First-principles data

When a C vacancy with added H near the interface of nitrided SiO2 on the polar faces of 4H-SiC (interface 1, nitrided SiO<sub>2</sub> against the Si face ((0001)) of 4H-SiC, 3.8 Å into the 4H-SiC) is calculated with HISS (remark: one site in one model; the same calculation in HSE06 missed its lab check), the (+3/+1) charge transition level above the VBM of 4H-SiC is 1.04 eV and the (+1/0) charge transition level above the VBM of 4H-SiC is 2.20 eV.

When Zn in place of one N atom 4.3 Å below the TiN(100) surface is calculated with BEEF-vdW on rescaled rev-vdW-DF2 geometries (remark: the same calculation in rev-vdW-DF2 missed its lab check on pure metals), the ΔE<sub>sub</sub> for Zn replacing N, bulk Zn and gas-phase NH<sub>3</sub> − 3/2 H<sub>2</sub> references is 6.20 eV.

When a C atom (in C5H5Mg; bonded to H and 2 C, and to Si of the surface; one of 2 alike) of reacted MgCp2 (split into C5H5Mg (on N and Si) and C5H5 (on Si)) on pristine β-Si<sub>3</sub>N<sub>4</sub>(0001) (coverage 0.67 × 10¹⁴ cm⁻²) is calculated with r2SCAN ΔSCF on r2SCAN+rVV10 geometries (remark: not checked against measurements; the surface is metastable, as it has a lower form; other products may be lower), the C 1s XPS chemical shift vs. C bonded to H, 2 C and Mg in gaseous Cp2Mg is 0.15 eV, the ΔE<sub>i</sub> of the C 1s level w.r.t. C bonded to H, 2 C and Mg in gaseous MgCp2 is 1.48 eV and the screening-induced part of the C 1s core-level shift relative to the C bonded to H, 2 C and Mg in free MgCp2 molecules is -1.33 eV.

We ran optB86b-vdW on r2SCAN geometries on Bi migration by the vacancy mechanism in TaSi2 (P6222) (on Si's site, paired with a vacancy of Si) (remark: not checked against measurements; activation energies built on it missed their lab check) and found that its migration energy along [001] is 1.42 eV, its upper limit on the migration energy for diffusion in all three dimensions is 1.42 eV and its energy of the highest solute–vacancy exchange transition state above the lowest-energy solute–vacancy pair is 0.52 eV.

We ran r2SCAN on HSE06 geometries on Li incorporated on the Ga sublattice next to a N vacancy in α-gallium nitride (charge 0, spin 1/2, about Cs symmetry, nucleus: Ga with 4 N at 1.93 to 1.98 Å, 6.21 Å from the atom with the most spin) (remark: this charge is never the stable one; rough, as it's sensitive to the k-mesh; the isotropic part lacks core polarization; in a test radical the isotropic part was over 25% off the all-electron value) and found that its ⁶⁹Ga isotropic hyperfine coupling is 20.3 MHz and its dipolar hyperfine coupling T(⁶⁹Ga) (A∥ = A<sub>iso</sub> + 2T) is 1.30 MHz.

We ran ωB97M-V//r2SCAN+rVV10 on the etch reaction BaF2(s) + 2 HI(g) → BaI2(g) + 2 HF(g) of bulk BaF2 (Fm-3m) (remark: only r2SCAN+rVV10 has a lab check's verdict) and found that its overall reaction energy per atom removed is 3.36 eV.

We ran HISS on H interstitial defect in amorphous InGaZnO<sub>4</sub>, cooling rate = 270 K/ps (Δμ = 0 relative to ½H<sub>2</sub>, E<sub>F</sub> = CBM, sample 7 with 168 atoms) (remark: a learned potential made the glass; not checked against measurements; includes a lasting rearrangement of the glass) and found that its minimum formation energy across sites in the -1 charge state (O–H configuration with two electrons trapped nearby) is 0.10 eV.

When CH<sub>3</sub> on Me-amd-precovered Ir(111) (2.5 Me-amd/nm²) (1.61 nm² cell, Me-amd: N,N'-dimethylacetamidinate) is calculated with RPBE//rev-vdW-DF2 (remark: the same calculation in rev-vdW-DF2 missed its lab check on clean surfaces), the E<sub>ads</sub> (negative if bound) is -1.43 eV.

When an MFM capacitor at 0 V (ferroelectric: Pca21 Hf<sub>0.5</sub>Zr<sub>0.5</sub>O<sub>2</sub> (111), both electrodes: Rh (111)) (6 cation planes thick, ordered alloy, fcc Rh strained to fit the film, abrupt single-domain model, polarization counted from cubic fluorite, with 1/2 N added for each outermost cation at its top interface, polarized toward the top interface, at the interface that the polarization points away from) is calculated with r2SCAN+rVV10 (remark: not checked against measurements), the interface distance d from the film's terminal cations to the electrode's first atomic layer is 2.87 Å, the rumpling of the electrode's first atomic plane is 0.16 Å, the Bader charge summed over the near half of the electrode, per interface area is 1.06 e/nm², the average atoms-in-molecules (AIM) charge q(O) of the film's outermost oxygen is -1.22 e and the maximum protrusion of film oxygen beyond the film's outermost cations is 0.99 Å.

We ran r2SCAN on a Zn atom (neighbours O at 1.87, 1.92, 1.97 and 2.30 Å; nearest metal Ga at 2.87 Å; 2.61 Å from the defect) at an O vacancy (charge +2; the missing O was bonded to 2 Ga and 1 Zn; nearest metals Ga at 1.9 Å, Zn at 2.6 Å, Ga at 2.6 Å, Ga at 3.3 Å and Zn at 3.4 Å) in a-InGaZnO (In:Ga:Zn = 1:3:2) (remark: such values missed their lab check; a learned potential made the glass) and found that its ⁶⁷Zn quadrupole coupling C_Q (eQV_zz/h) is 33.3 MHz and its electric field gradient asymmetry parameter is 0.60.

We ran binary-encounter-Bethe (BEB) theory on G0W0 levels//ωB97X-D3(BJ) on gaseous BEt (name: ethylboron) (remark: not checked against measurements) and found that its electron collisional ionisation rate coefficient in a Maxwellian plasma with kT_e = 2 eV is 3.5e-16 m³/s, its electron collisional ionisation rate coefficient in a Maxwellian plasma with kT_e = 3 eV is 2.3e-15 m³/s, its electron collisional ionisation rate coefficient in a Maxwellian plasma with kT_e = 5 eV is 1.3e-14 m³/s and its electron collisional ionisation rate coefficient in a Maxwellian plasma with kT_e = 10 eV is 6.1e-14 m³/s.

When an S atom (bonded to O and Al of the surface) of adsorbed atomic S on bare α-Al2O3(0001) (coverage 0.73 per nm²) is calculated with r2SCAN ΔSCF on r2SCAN+rVV10 geometries (remark: its lab check passed, but had no case like this; less sure, as electrons probably drifted into a level that the hole pulls down), the S 2p3/2 core ionization energy (relative to the vacuum level of the surface with no adsorbate, calibrated using one experimental peak) is 167.69 eV.

We ran HSE06 on F incorporated on the O sublattice next to an O vacancy in hexagonal lanthanum oxide (charge -1, spin 1, on the O site with 6 La at a mean 2.73 Å and the O site with 4 La at a mean 2.39 Å, about Cs symmetry, nucleus: La with 6 O at 2.41 to 3.04 Å, with the most spin) (remark: hardly checked against measurements for such a metal; the orbital term is left out, and may be large; the isotropic part lacks core polarization) and found that its eigenvalue of the ¹³⁹La hyperfine interaction tensor with the smallest absolute value is 139 MHz, its principal ¹³⁹La hyperfine coupling of second-largest magnitude is 146 MHz and its largest-magnitude principal value of the ¹³⁹La hyperfine tensor is 162 MHz.

When Li_i at the 90° Ga-core Shockley partial in cubic gallium phosphide (F-43m, no. 216) (Burgers vector 1/6⟨112⟩, line along ⟨110⟩, glide plane (111), core structure: glide set, with the double-period reconstruction, one defect per 15.4 Å of line) is calculated with HSE06 on r2SCAN geometries (remark: the same calculation in r2SCAN missed its lab check in Si; includes the potential of a charged line, which depends on the cell), the E<sub>b</sub> to the dislocation (E<sub>b</sub> > 0 attractive), E<sub>F</sub> − E<sub>VBM</sub> = 0.75 eV is 0.68 eV and the E<sub>b</sub> to the dislocation (E<sub>b</sub> > 0 attractive), E<sub>F</sub> − E<sub>VBM</sub> = 1.72 eV is 0.68 eV.

We ran ωB97M-V//ωB97X-D3(BJ) on an intermediate of the gas-phase ligand exchange Ru(MeCp)2 + AlCl3 → Ru(MeCp)Cl + Al(MeCp)Cl2 (2S+1 = 1, both reactant-side and product-side bonds present) (remark: not checked against measurements) and found that its ΔH_298 with respect to the isolated reactants is 68.0 kJ mol⁻¹.

We ran DD-PBE0 on HSE06 geometries on La incorporated on the Hf sublattice next to Sn incorporated on the Hf sublattice in baddeleyite-type hafnium oxide (charge 0, spin 1/2, about C1 symmetry, nucleus: O with 1 Sn at 2.00 Å, 1 Hf at 2.09 Å, 1 O at 2.14 Å and 1 La at 2.41 Å, 2.14 Å from the atom with the most spin) and found that its isotropic ¹⁷O hyperfine constant A<sub>iso</sub> is -51.5 MHz, its anisotropic ¹⁷O hyperfine coupling constant b (A∥ = a + 2b) is -61.8 MHz, its quadrupolar coupling constant χ of oxygen-17 is 6.00 MHz and its ∫(ρ↑ − ρ↓) dV over the atom's Voronoi cell is 0.371 electrons.

When the reaction AlCl3* → AlCl2* + Cl* on Mo(110) is calculated with optB88-vdW//rev-vdW-DF2 (remark: this method puts whole depositions too far uphill), the surface reaction energy ΔE, each adsorbate in its own cell is -0.44 eV.

When a near-interface hydrogen interstitial in a-Al<sub>2</sub>O<sub>3</sub>/ML-MoS<sub>2</sub> (on the a-Al<sub>2</sub>O<sub>3</sub> side, 2.4 Å from interface 1, bonds: 1 O at charge +1, 1 H at charge -1) is calculated with TASK (remark: one site in one model; the defect moves or rebonds away from this site; its depth differs with its charge; the same calculation in HSE06 missed its lab check), the spacing of the (q/q−1) and (q+1/q) charge transition levels, U_eff = ε(q/q−1) − ε(q+1/q), at q = 0 is -3.73 eV.

We ran HSE06 on interstitial O near the interface of ZrO2/SiO2 on Si(001) (0.9 Å into the amorphous SiO2 from interface 1, the upper (001) face of Si against SiO2, bonded to 2 Si at charge +1, bonded to 2 Si at charge -2) (remark: one site in one model; one charge is only metastable; its rebonding leaves an atom further out short of a bond; the defect moves or rebonds away from this site; not converged with the cell's size; its depth differs with its charge; this method missed its lab check) and found that its Fermi energy relative to the Si VBM at which charge states -1 and -2 are equally stable is -1.27 eV, its (-1/-2) charge transition level below the CBM of Si is 2.40 eV, its (-1/-2) charge transition level above the VBM of amorphous SiO<sub>2</sub> is 2.62 eV, its trap depth below the conduction band of amorphous SiO<sub>2</sub>, -1/-2 transition is 4.85 eV, its (-1/-2) charge transition level above the VBM of amorphous ZrO<sub>2</sub> is 1.82 eV and its trap depth below the conduction band of amorphous ZrO<sub>2</sub>, -1/-2 transition is 3.25 eV.

When ruthenium solute at the Σ5 (310)[001] coincidence-site-lattice symmetric tilt boundary in bcc tungsten (one solute per 0.79 nm² of boundary area) is calculated with r2SCAN (remark: not checked against measurements), the segregation energy to the free surface, referenced to a substitutional solute in bulk W, most favourable site on either fracture surface (negative favours segregation) is -1.74 eV.

We ran r2SCAN+rVV10 on the reaction W-O + HBr → W-Br + H-O of one molecule with one W-O bond in amorphous WO<sub>3</sub> network (scission of one 1.76 Å bond chosen for its low-energy product, with 5 O around the attacked tungsten and 2 W subtending 126° at the leaving oxygen) (remark: this method missed its lab check on reaction energies; a learned potential made the glass; its cells are open ones, with large voids; the search is unsure in glasses with a metal; the molecule splits at another bond first) and found that its reaction Gibbs energy at 25 °C and 1 bar partial pressure of each gas is -0.68 eV, its reaction Gibbs energy at 400 °C and 1 bar partial pressure of each gas is -0.10 eV and its reaction Gibbs energy at 900 °C and 1 bar partial pressure of each gas is 0.66 eV.

When an O atom (bonded to 1 Ga and 2 Zn; 2.83 Å from the defect) at an O vacancy with one H 2.1 Å away (charge +1; as H on metal; the missing O was bonded to 3 Ga; the metals nearest to the vacant site are Ga at 1.9 Å, Ga at 2.2 Å, Ga at 2.4 Å, Zn at 2.6 Å and Zn at 2.7 Å) in amorphous oxide of Ga and Zn in the atomic ratio 1:2 is calculated with r2SCAN (remark: such values missed their lab check; a learned potential made the glass), the oxygen-17 quadrupolar coupling C_Q is 4.19 MHz and the electric field gradient asymmetry parameter is 0.23.

We ran r2SCAN on a Ga atom (bonded to 4 O; 3.88 Å from the defect) at an O vacancy holding one H (charge +1; as H on metal; the missing O was bonded to 1 In and 2 Ga; nearest metals Ga at 1.8 Å, Ga at 2.2 Å, In at 3.3 Å, In at 3.4 Å and Ga at 3.5 Å) in a-InGaZnO (In:Ga:Zn = 1:2:1) (remark: such values missed their lab check; a learned potential made the glass) and found that its ⁷¹Ga quadrupole coupling constant (C_Q) is -12.9 MHz and its electric field gradient asymmetry parameter is 0.39.

We ran PBE0-D3(BJ)//ωB97X-D3(BJ) on the gas-phase protolysis Ni(CH2CHCH2)Cp + (CH3)2NNH2 → Ni(CH3N(CH3)NH)Cp + CH3CHCH2 (remark: the same calculation in ωB97M-V missed its lab check on transition metals' reaction enthalpies) and found that its ΔH<sub>rxn</sub> at 298 K is 17.6 kJ mol⁻¹.